DFT results

HSE06 hybrid DFT gives aluminum at the indium position (next to 8 Ag and 4 In) in orthorhombic intermetallic Ag5In3 [Cmmm] (sublattice concentration 1/12) a density of states within about 0.4 eV of the Fermi energy of 0.269 states/eV per atom.
RPA@r²SCAN predicts that monoclinic intermetallic TiVPd4 [C2/m] has a ΔH_mix relative to VPd2 (Immm) and TiPd2 (Immm) of -10.28 meV atom⁻¹.
MACE-MPA-0 (machine-learned potential) predicts that RhCu4Ag4 [I4/mmm] has a Debye characteristic temperature from elastic data of 271.2 K.
MACE-MPA-0 (machine-learned potential) predicts that bismuth at the tellurium position (site 1 of 6) in trigonal TiMo3S2Te6 [P3m1] (sublattice concentration 1/24) (remark: doubtful: it includes the strain energy of another functional's geometry) has a substitutional energy of 0.84 eV.
r2SCAN meta-GGA predicts that palladium at the molybdenum position in Cr3Si-type Mo3Pt (2.08% Pd doping) has an a-axis length of 4.985 Å, an average of the 14 shortest interatomic distances from the doping site of 2.892 Å and a per-atom volume change ΔV/V0 of 0.069 %.
GGA-PBEsol predicts that a (10-10) slab of hexagonal intermetallic Y3PtGa3Sn2 [P-62m] (thickness t = 6.3 Å) has a surface formation energy of 0.94 J m⁻².
r²SCAN+SOC gives chromium at the niobium position in 211 MAX phase Nb2AlC (sublattice concentration 1/16) a density of states within about 0.4 eV of the Fermi energy of 0.388 states/eV per atom.
WC predicts that a (10-10) slab of trigonal Co2Ga2Ge (cobalt gallium germanide) [P-3m1] (thickness t = 10.2 Å) has an E_vac − EF of 4.64 eV.
GGA-PBEsol gives a neutral platinum-site vacancy in tetragonal intermetallic NbPt [P4/mmm] (32-atom supercell, Nb-rich conditions) a formation energy E_f of 2.32 eV.
SCAN+rVV10 predicts that US2O9 [P-1] has a computed largest gap near EF of 2.735 eV and a computed highest occupied to lowest unoccupied eigenvalue gap of 2.735 eV.
r²SCAN+rVV10+SOC predicts that tetragonal intermetallic TaW5Mo4 [P4/mmm] (remark: doubtful: it includes the strain energy of another functional's geometry) has an E_f of -0.04 eV per atom.
r²SCAN+rVV10+SOC predicts that a (101) slab of tetragonal intermetallic CaScAu4 [P4/mmm] (thickness t = 13.3 Å) has an E_vac − EF of 4.36 eV.